Calculated properties

Compound, Symmetry, Method, Magnetic moment at the V site [Bohr magnetons]
RbGe2VCl8, P-1, r²SCAN+U+rVV10, 1.74